HSE06 on r2SCAN geometries gives a Zn atom (bonded to 4 O at 1.94 to 2.14 Å) in low-density amorphous InGaZnO₄ (5.24 g/cm³) (non-defective cell, melt-quench realization 8) (remark: such values missed their lab check; a learned potential made the glass) an electric quadrupole interaction constant C_Q(⁶⁷Zn) of 29.8 MHz. HSE06 on r2SCAN geometries gives a Zn atom (bonded to 4 O; 2.57 Å from the defect) at interstitial H (charge +1; as a hydroxyl; nearest metals Ga at 2.4 Å, Ga at 2.6 Å, Zn at 2.6 Å, Zn at 2.6 Å and Zn at 2.6 Å) in a-GaZnO (Ga:Zn = 1:1) (remark: such values missed their lab check; a learned potential made the glass; includes a lasting rearrangement of the glass) an electric quadrupole interaction constant C_Q(⁶⁷Zn) of 30.7 MHz. r2SCAN with semicore states gives a Zn atom (bonded to 4 O at 1.96 to 2.10 Å) (the lower in coupling of 2 such) in a-InZnO (In:Zn = 1:3) (non-defective cell, melt-quench realization 4) (remark: such values missed their lab check; a learned potential made the glass) an electric quadrupole interaction constant C_Q(⁶⁷Zn) of 16.0 MHz.